{"formula": "NbPdZn2", "sg": "Fm-3m, #225", "xc": "r2SCAN", "chroma C*": 11, "lightness L*": 77, "redness a*": -2, "yellowness b*": 11, "least plasma energy over polarisations [eV]": 2.47, "share of sunlight that a flat surface absorbs [%]": 49}
{"formula": "LiNiSb", "sg": "P63/mmc", "case": "wavelength: 633, thickness: 10", "xc": "PBEsol", "chroma C*": 18, "share of sunlight that a flat surface absorbs [%]": 42, "transmittance of daylight through a film 10 nm thick [%]": 45, "width of the hyperbolic range of photon energy [eV]": 0.00, "contrast of the reflectance between polarisations at 633 nm [points]": 12, "mean absorption of a small sphere in water from 400 to 700 nm [μm² per μm³]": 27.5}
{"formula": "Zr2CSb", "sg": "P63/mmc, #194", "case": "wavelength: 450, thickness: 10", "xc": "PBEsol", "chroma C*": 2, "share of sunlight that a flat surface absorbs [%]": 43, "transmittance of daylight through a film 10 nm thick [%]": 28, "width of the hyperbolic range of photon energy [eV]": 0.00, "contrast of the reflectance between polarisations at 450 nm [points]": 4}
{"formula": "TiWO4", "sg": "C2/m", "case": "wavelength: 633, thickness: 200", "xc": "PBEsol", "chroma C*": 11, "share of sunlight that a flat surface absorbs [%]": 68, "transmittance of daylight through a film 200 nm thick [%]": 13, "width of the hyperbolic range of photon energy [eV]": 0.19, "contrast of the reflectance between polarisations at 633 nm [points]": 8}
{"formula": "Pd2Cu2Zn3Sn2", "sg": "R-3m", "case": "wavelength: 800, thickness: 10", "xc": "PBEsol", "chroma C*": 7, "share of sunlight that a flat surface absorbs [%]": 31, "transmittance of daylight through a film 10 nm thick [%]": 24, "width of the hyperbolic range of photon energy [eV]": 0.00, "contrast of the reflectance between polarisations at 800 nm [points]": 18}
{"formula": "ZrAsS", "sg": "P4/nmm", "case": "wavelength: 633, thickness: 10", "xc": "PBE", "chroma C*": 1, "share of sunlight that a flat surface absorbs [%]": 48, "share of daylight that a film 10 nm thick passes [%]": 32, "width of the hyperbolic range of photon energy [eV]": 0.58}
{"formula": "BaSbTe2", "sg": "P4/mmm, #123", "case": "wavelength: 532, thickness: 10", "xc": "PBEsol", "chroma C*": 11, "share of sunlight that a flat surface absorbs [%]": 35, "transmittance of daylight through a film 10 nm thick [%]": 37, "width of the hyperbolic range of photon energy [eV]": 0.00, "contrast of the reflectance between polarisations at 532 nm [points]": 8}
{"formula": "CaIr2Si2", "sg": "I4/mmm, #139", "case": "wavelength: 532, thickness: 10", "xc": "PBEsol", "chroma C*": 13, "share of sunlight that a flat surface absorbs [%]": 48, "transmittance of daylight through a film 10 nm thick [%]": 29, "width of the hyperbolic range of photon energy [eV]": 0.00, "contrast of the reflectance between polarisations at 532 nm [points]": 17}
{"formula": "CaScIr5P2", "sg": "P4/mmm, #123", "case": "wavelength: 450, thickness: 10", "xc": "PBEsol", "chroma C*": 1, "share of sunlight that a flat surface absorbs [%]": 44, "transmittance of daylight through a film 10 nm thick [%]": 18, "width of the hyperbolic range of photon energy [eV]": 0.00, "contrast of the reflectance between polarisations at 450 nm [points]": 3}
{"formula": "zirconium triiodide (ZrI3)", "sg": "P63/mcm, #193", "xc": "r2SCAN+D4", "chroma C*": 11, "lightness L*": 48, "redness a*": 1, "yellowness b*": -11, "reflectance at 633 nm [%]": 14, "share of sunlight that a flat surface absorbs [%]": 75}
{"formula": "TiMo2C", "sg": "I4/mmm, #139", "case": "wavelength: 450, thickness: 10", "xc": "PBE", "chroma C*": 3, "share of sunlight that a flat surface absorbs [%]": 45, "transmittance of daylight through a film 10 nm thick [%]": 20, "width of the hyperbolic range of photon energy [eV]": 0.00, "contrast of the reflectance between polarisations at 450 nm [points]": 0}
{"formula": "MgPtGa", "sg": "F-43m", "case": "wavelength: 633, thickness: 10", "xc": "PBEsol", "chroma C*": 13, "share of sunlight that a flat surface absorbs [%]": 25, "transmittance of daylight through a film 10 nm thick [%]": 40, "width of the hyperbolic range of photon energy [eV]": 0.00, "contrast of the reflectance between polarisations at 633 nm [points]": 0, "mean absorption of a small sphere in water from 400 to 700 nm [μm² per μm³]": 29.5}
{"formula": "BaPtBi", "sg": "P213, #198", "case": "wavelength: 633, thickness: 10", "xc": "PBEsol", "chroma C*": 3, "share of sunlight that a flat surface absorbs [%]": 53, "transmittance of daylight through a film 10 nm thick [%]": 38, "width of the hyperbolic range of photon energy [eV]": 0.00, "contrast of the reflectance between polarisations at 633 nm [points]": 0, "mean absorption of a small sphere in water from 400 to 700 nm [μm² per μm³]": 18.6}
{"formula": "SrPb5Sn2", "sg": "I4/mmm, #139", "case": "wavelength: 532, thickness: 10", "xc": "PBEsol", "chroma C*": 3, "share of sunlight that a flat surface absorbs [%]": 18, "transmittance of daylight through a film 10 nm thick [%]": 17, "width of the hyperbolic range of photon energy [eV]": 0.00, "contrast of the reflectance between polarisations at 532 nm [points]": 1}
{"formula": "SrMgCd2", "sg": "Cmcm", "case": "wavelength: 300, thickness: 10", "xc": "PBE", "chroma C*": 7, "share of sunlight that a flat surface absorbs [%]": 23, "share of daylight that a film 10 nm thick passes [%]": 40, "width of the hyperbolic range of photon energy [eV]": 0.00}
{"formula": "LiGeSb", "sg": "F-43m", "case": "wavelength: 250, thickness: 10", "xc": "r2SCAN", "chroma C*": 0.00, "share of sunlight that a flat surface absorbs [%]": 9, "share of daylight that a film 10 nm thick passes [%]": 19, "width of the hyperbolic range of photon energy [eV]": 0.00}
{"formula": "Ca2Cd3", "sg": "P4/mbm, #127", "case": "wavelength: 633, thickness: 10", "xc": "PBE", "chroma C*": 6, "share of sunlight that a flat surface absorbs [%]": 28, "transmittance of daylight through a film 10 nm thick [%]": 44, "width of the hyperbolic range of photon energy [eV]": 0.00, "contrast of the reflectance between polarisations at 633 nm [points]": 22}
{"formula": "MgPt4Al4", "sg": "I4/mmm, #139", "case": "wavelength: 633, thickness: 10", "xc": "PBE", "chroma C*": 6, "share of sunlight that a flat surface absorbs [%]": 33, "share of daylight that a film 10 nm thick passes [%]": 30, "width of the hyperbolic range of photon energy [eV]": 0.16}
{"formula": "CaPt2Ge2", "sg": "P4/nmm, #129", "case": "wavelength: 633, thickness: 10", "xc": "PBEsol", "chroma C*": 20, "share of sunlight that a flat surface absorbs [%]": 36, "transmittance of daylight through a film 10 nm thick [%]": 43, "width of the hyperbolic range of photon energy [eV]": 0.00, "contrast of the reflectance between polarisations at 633 nm [points]": 10}
{"formula": "YNbCo2Ge2Si2", "sg": "Immm, #71", "case": "wavelength: 633, thickness: 10", "xc": "r2SCAN", "chroma C*": 1, "share of sunlight that a flat surface absorbs [%]": 50, "transmittance of daylight through a film 10 nm thick [%]": 25, "width of the hyperbolic range of photon energy [eV]": 0.00, "contrast of the reflectance between polarisations at 633 nm [points]": 6}
{"formula": "YRu2", "sg": "P63/mmc", "case": "wavelength: 250, thickness: 10", "xc": "PBE", "chroma C*": 2, "share of sunlight that a flat surface absorbs [%]": 34, "transmittance of daylight through a film 10 nm thick [%]": 15, "width of the hyperbolic range of photon energy [eV]": 0.00, "contrast of the reflectance between polarisations at 250 nm [points]": 0}
{"formula": "Pd4SiP", "sg": "P4/mmm, #123", "case": "wavelength: 532, thickness: 10", "xc": "PBEsol", "chroma C*": 17, "share of sunlight that a flat surface absorbs [%]": 35, "transmittance of daylight through a film 10 nm thick [%]": 43, "width of the hyperbolic range of photon energy [eV]": 0.00, "contrast of the reflectance between polarisations at 532 nm [points]": 2}
{"formula": "La2In2I", "sg": "P63/mmc, #194", "case": "wavelength: 633, thickness: 10", "xc": "r2SCAN+rVV10", "chroma C*": 3, "share of sunlight that a flat surface absorbs [%]": 54, "transmittance of daylight through a film 10 nm thick [%]": 31, "width of the hyperbolic range of photon energy [eV]": 0.00, "contrast of the reflectance between polarisations at 633 nm [points]": 8}
{"formula": "Ni2In-type magnesium germanide", "case": "wavelength: 633, thickness: 10", "xc": "PBEsol", "chroma C*": 4, "share of sunlight that a flat surface absorbs [%]": 31, "share of daylight that a film 10 nm thick passes [%]": 12, "width of the hyperbolic range of photon energy [eV]": 0.00}
{"formula": "CaGaSn", "sg": "P63/mmc, #194", "case": "wavelength: 300, thickness: 10", "xc": "PBEsol", "chroma C*": 2, "share of sunlight that a flat surface absorbs [%]": 43, "share of daylight that a film 10 nm thick passes [%]": 13, "width of the hyperbolic range of photon energy [eV]": 0.00}
{"formula": "HfTa8", "sg": "I4/mmm, #139", "case": "wavelength: 885, thickness: 10", "xc": "r2SCAN", "chroma C*": 14, "share of sunlight that a flat surface absorbs [%]": 32, "share of daylight that a film 10 nm thick passes [%]": 46, "width of the hyperbolic range of photon energy [eV]": 0.00}
{"formula": "SrCu2Zn", "sg": "R-3m, #166", "case": "wavelength: 633, thickness: 10", "xc": "PBEsol", "chroma C*": 8, "share of sunlight that a flat surface absorbs [%]": 27, "share of daylight that a film 10 nm thick passes [%]": 54, "width of the hyperbolic range of photon energy [eV]": 0.00}